DFT results

| formula | symmetry | case | functional | remark | result |
|---|---|---|---|---|---|
| the gas-phase dissociation SeH(OMe)⁺ → Se(OMe) + H⁺ | - | - | ωB97M-V//ωB97X-D3(BJ) | not checked against measurements | reaction energy for dissociation at 0 K 7.69 eV |
| Si + Ru system (two neutral atoms in free space) | - | most stable electronic state found, E = 0 for the dissociated atoms | scalar-relativistic MP2 | not checked against measurements | V(r = 1.1 Å) 57.55 eV; V(r = 1.2 Å) 33.54 eV; V(r = 1.3 Å) 18.92 eV; V(r = 1.8 Å) -3.244 eV; V(r = 2 Å) -5.059 eV |
| Be + Mn system (two neutral atoms in free space) | - | spin-polarized (unrestricted), lowest state found | scalar-relativistic r2SCAN | - | net number of unpaired spins at a separation of 0.8 Å 1; net number of unpaired spins at a separation of 0.9 Å 3; net number of unpaired spins at a separation of 1 Å 3; net number of unpaired spins at a separation of 1.1 Å 3 |
| aqueous-phase oxidative attack of H2O2 on the Ge–Ge bond of a Ge(GeH3)F2-GeH3 cluster representing germanium | - | with 3 extra water molecules treated explicitly, 1 mol L⁻¹ etchant, oxidation via a multistep mechanism | ωB97M-V/SMD//B3LYP-D4 | this method missed its lab check; ωB97M-V's barriers for Ge and SiGe are far above those from measured etch rates | gas-phase electronic energy term in the Gibbs free energy barrier ΔG‡ at 25 °C 10.1 kJ mol⁻¹; ΔΔG‡_solv (continuum model, 25 °C) 50.0 kJ mol⁻¹; ΔZPE term of the free-energy barrier ΔG‡ at 25 °C 2.2 kJ mol⁻¹; thermal enthalpy correction to ΔG‡ (excluding ZPE) at 25 °C -1.2 kJ mol⁻¹; activation entropy term −TΔS‡ at 25 °C 57.7 kJ mol⁻¹ |
| methylated amorphous SiO2 (a model of SiOCH), with 2.8 Si-CH3 and 1.4 OH per nm² | - | tris(acetylacetonato)ruthenium adsorbed on a full inhibitor layer of (dimethylamino)trimethylsilane (bound by SiMe3(NMe2) + H* → SiC3H9* + C2H7N; 0.7 per nm²), 1.45 nm² cell | transition-state theory on HSE06-D3(BJ)//r2SCAN+rVV10 | not checked against measurements; crowded by its periodic images; one patch of a glass that a learned potential made; the slab may have a lower form; with estimated vibrations | Arrhenius desorption activation energy of the intact molecule at 250 °C 1.14 eV; log10 of the rate constant for non-dissociative desorption in s⁻¹ at 150 °C 5.7; log10 of the rate constant for non-dissociative desorption in s⁻¹ at 250 °C 8.3; log10 of the rate constant for non-dissociative desorption in s⁻¹ at 350 °C 10.1 |
| bare GaN(10-10) | - | surface N atom (bonded to 3 Ga, and to Si of the adsorbate; 0.1 Å above the adsorbate-free surface's top heavy atom) beside reacted SiH2Cl2 (split into ClH2Si (on Ga and N) and Cl (on Ga)), coverage 1.01 per nm² | r2SCAN on r2SCAN+rVV10 geometries | other products may be lower | ground-state QTAIM charge of N -1.88 e; q_Bader(N) with the core hole (hole charge included) -1.51 e |
| fluorinated wz-ZnO(10-10), 11.9 F nm⁻² | - | reaction Zn(C2H5)* + F* + Zn(C2H5)2(g) → Zn(C2H5)2* + ZnF(C2H5)(g) at a top Zn atom (originally bonded to 4 F and 1 O), 1.34 nm² supercell | RPBE//r2SCAN+rVV10 | not checked against measurements; a state may be metastable; the surface is metastable, as it has a lower form | energy of reaction for ligand uptake 0.34 eV |
| amorphous In-Zn oxide (In:Zn = 1:5) | - | - | r2SCAN meta-GGA | a learned potential made the glass | population of 4-fold In sites as a share of all In 4 %; population of 5-fold In sites as a share of all In 56 %; population of 6-fold In sites as a share of all In 40 % |
| atomic Cl adsorbed on N/Ti-terminated TiN(100) | - | - | optB88-vdW//rev-vdW-DF2 | the same calculation in rev-vdW-DF2 missed its lab check on binding energies | ΔG_ads (harmonic approximation, 200 °C, 10 Pa) -3.04 eV; ΔG_ads (harmonic approximation, 300 °C, 10 Pa) -2.84 eV; ΔG_ads (harmonic approximation, 400 °C, 10 Pa) -2.64 eV |
| the gas-phase reaction Ru(MeCp)(dmpd) + NH3 → Ru(MeCp)(NH2) + Hdmpd | - | dmpd: 2,4-dimethylpentadienyl | CCSD(T)//PBE0-D3(BJ) | not checked against measurements; the saddle lies below the separated products; the barrier from the reactants' complex may be much higher | HTS − ΣH(separated reactants) at 298 K, one step 103.2 kJ mol⁻¹ |
| atomic Cl adsorbed on bare Cu(110) | - | coverage 0.93 per nm² | rev-vdW-DF2 | the same calculation in r2SCAN+rVV10 missed its lab check | adsorption energy, negative when adsorption is favourable -3.66 eV; adsorption energy using one-half the total energy of free Cl2 as the zero -2.24 eV |
| AlN in the flat-layer P6_3/mmc-type hexagonal structure (planarity imposed), with Mg on 8.33% and Ti on 8.33% of cation sites | - | εxx = εyy = 0% referred to the wurtzite phase's (0001) plane, one SQS realization, Al40Mg4Ti4N48 | r2SCAN meta-GGA | not checked against measurements | energy above the wurtzite film 325.5 meV per formula unit |
| wurtzite cadmium monosulfide | - | La incorporated on the Cd sublattice | r2SCAN+rVV10 with HSE06 band edges | this method missed its lab check | highest stable charge state 1 e; lowest stable charge state 0.00 e |
| CF2C(O)CHC(CF3)O* → CF3C(O)CHC(CF)O* + F* on Ru(0001) | - | - | rev-vdW-DF2 | - | d(C–F) at the transition state for the bond being cleaved 1.94 angstrom; absolute value of the transition-state imaginary frequency, frozen slab 270 1/cm; net charge on the adsorbate at the saddle point (Bader partitioning) -1.47 e; ZPVE correction to the forward barrier height -0.05 eV |
| H monomer on Pt(111) | - | - | DFT (PBEsol) | the same calculation in r2SCAN+rVV10 missed its lab check on barriers | lowest hopping diffusion barrier 0.079 eV |
| a-InGaZnO (In:Ga:Zn = 1:3:6) | - | O atom (bonded to 1 Ga and 3 Zn at 1.90 to 2.10 Å), quenched structure 4, no defects | LAK on r2SCAN geometries | such values missed their lab check; a learned potential made the glass | C_Q (e²qQ/h) of ¹⁷O 2.86 MHz |
| transition state of the gas-phase ligand exchange SiH3N(CH3)2 + Al(C2H5)3 → SiH3CH2CH3 + Al(N(CH3)2)(C2H5)2 | - | singlet pathway | ωB97X-D3(BJ) | - | magnitude of the imaginary wavenumber 260 1/cm; length of the additional Si-Al bond between the two reactants 2.77 angstrom; Mayer bond index of the additional Si–Al bond joining the two reactants 0.18; Hirshfeld charge of the first reactant fragment -0.03 e |
| bare RuAl(110) | - | Cl atom (bonded to Nb) of intact adsorbed NbCl5, coverage 1.00 per nm² | r2SCAN ΔSCF on r2SCAN+rVV10 geometries | its lab check passed, but had no case like this; at best metastable, as a reacted form is lower; a charge-transfer final state, so the main line may lie higher | Cl 2p3/2 BE (vs. EF, one-point calibration to experiment) 197.24 eV |
| Si(111), with one H on each top Si atom | - | etch step (*Si)SiHCl2 + HF(g) + H2O(g) → *SiH + H2O(g) + SiHCl2F(g) (HF breaking the last Si-Si back bond, with H2O as the proton's relay), 1.15 nm² cell | HSE06-D3(BJ)//r2SCAN+rVV10 | r2SCAN+rVV10 missed its lab check on barriers; a lower path may exist | energy barrier from the adsorbed reactants to the transition state 2.18 eV; barrier height relative to the separated reactants 1.41 eV; activation energy of the reverse reaction starting from the adsorbed products 2.70 eV |
| amorphous In-Ga-Zn oxide (In:Ga:Zn = 1:1:4) | - | O atom (bonded to 1 In and 3 Zn; 2.86 Å from the defect) at interstitial H (charge -1; as H on metal; nearest metals Zn at 1.7 Å, Zn at 1.8 Å, Zn at 2.2 Å, Zn at 2.7 Å and Zn at 2.9 Å) | HSE06 on r2SCAN geometries | such values missed their lab check; a learned potential made the glass; usually not the lowest form at this charge | C_Q (e²qQ/h) of ¹⁷O -3.52 MHz |
| the aqueous cleavage of the Si-N bond of Si(NH2)2F-NHSiH3 (a cluster model of silicon nitride) by NH2O⁻ | - | 3 further explicit waters, etchant at 1 mol/L, an alternative to the lowest path found, associative path | LC-ωPBE-D3(BJ)/SMD//B3LYP-D4 | this method missed its lab check; ωB97M-V's Si-N barriers are far below those from measured etch rates | Δ‡G at 25 °C (greatest increase from the reactants or any preceding local minimum) 74.1 kJ mol⁻¹ |
| the aqueous cleavage of the Si-H bond of SiH(SiH3)2-H (a cluster model of silicon) by OH⁻ | - | 1 further explicit water, etchant at 1 mol/L, associative path | r2SCAN-D4/SMD//B3LYP-D4 | this method missed its lab check; with so few waters the separated reactants lie too high, so the etchant seems too reactive | Δ‡G at 25 °C (greatest increase from the reactants or any preceding local minimum) 38.9 kJ mol⁻¹; log10 of the Eyring rate constant per bond (s⁻¹) at 25 °C and 1 M etchant 6.0 |
| 2H-WSe2 | P63/mmc | N on Se's site next to interstitial H, 2H polytype, at the measured lattice, charge 0, C3v symmetry, local vibrational mode: the 4th highest of 5, 2-fold degenerate | r2SCAN meta-GGA | - | mode kinetic energy fraction on the defect N 0.87; mode kinetic energy fraction on the defect H 0.09 |
| amorphous HfO2 with 6.7 OH per nm² | - | reaction O-H* + MoCl5 → O-MoCl4* + HCl at a full inhibitor layer of ethanol (bound by EtOH + OH* → C2H5O* + H2O; 5.9 per nm²), 1.19 nm² cell, gas at 10 Pa | transition-state theory on optB88-vdW//r2SCAN+rVV10 | not checked against measurements; from a constrained structure, not a true saddle; one patch of a glass that a learned potential made; with estimated vibrations | kB T² d ln k/dT for the reaction from the adsorbed state at 400 °C 1.05 eV; log10 of the surface reaction rate constant relative to the adsorbed state, k in s⁻¹, T = 400 °C 2.9; log10 γ (γ = reaction probability per collision) at 400 °C -8.0 |
| D019 YAl3 | No. 194 | - | r2SCAN + spin-orbit coupling + Boltzmann transport | the same calculation in r2SCAN missed its lab check | phonon-limited electrical resistivity along a at 673 K 56.4 μΩ-cm; c-axis phonon-limited resistivity at 673 K 23.4 μΩ-cm; ρph,avg at 673 K (average over directions) 38.4 μΩ-cm |
| the reaction Ti(CH3CH(CH3)O)2* → Ti(CH3CH(CH3)O)(CH3C(CH3)O)* + H* on Si-terminated C54-TiSi2(111) | - | - | RPBE//rev-vdW-DF2 | the barrier may be too low, as DFT didn't follow the whole path | ETS − EIS, with the adsorbed reactant as initial state 1.31 eV |
| GeSi3 | No. 115 | Ir incorporated on the Si sublattice, at the 1c lattice site of an ordered alloy, surrounded by 4 silicon atoms averaging 2.36 Å from the site | r2SCAN with HSE06 band edges | spin-orbit coupling matters here, and is left out; less sure for a partly filled d or f shell; a charge may not be stable; this method missed its lab check | acceptor ionization energy (0/−) 0.81 eV; (0/−) acceptor level below the conduction band 0.11 eV |
| bare W(110) | - | MoF6 adsorbed on a full inhibitor layer of aniline (bound by aniline → C6H6N* + ½ H2; 2.0 per nm²), 1.48 nm² cell | r2SCAN+rVV10 | - | shortest adsorbate–surface F–W distance (F of the adsorbate, W of the surface) 2.02 angstrom; precursor Mo height above the top non-hydrogen atom of the undisturbed layer 0.4 angstrom; Bader charge of the adsorbate -2.03 e |
| N dangling bond (backed by three Ga) with O in place of the N near the interface of Al2SiO5 on GaN(0001) | - | depth 1.2 Å in the GaN, N-polar (000-1) face against Al2SiO5, interface 2 | HSE06 hybrid DFT | one site in one model; this method missed its lab check | isotropic hyperfine coupling constant A_iso of the 14N nucleus with the most spin density, charge state +1 36.8 MHz |
| amorphous InGaZnO4 quenched at 270 K/ps | - | Ga atom (bonded to 4 O at 1.80 to 1.91 Å) (the lower in coupling of 2 such), quenched structure 7, no defects | r2SCAN with semicore states | such values missed their lab check; a learned potential made the glass | ⁷¹Ga quadrupolar coupling constant C_Q 23.7 MHz |
| elemental rhodium | No. 225 | substitutional Sn | r2SCAN meta-GGA | the same calculation in PBEsol missed its lab check | V_rel 5.4 Å^3; strain derivative of the formation energy under tensile biaxial strain in the (111) plane -139 meV/%; strain derivative of the defect formation energy under uniaxial tension along [100] -37 meV/% |
| beta-trisilicon tetranitride | - | pair made of P incorporated on the Si sublattice and an interstitial H atom, μ_tot(q = +1) = 1 μB, μ_tot(q = 0) = 0 μB | HISS | it has rearranged away from the named sites; one charge is never the lowest (negative U); this method missed its lab check | (+/0) donor level above the valence band 1.81 eV; donor ionization energy (+/0) 4.82 eV |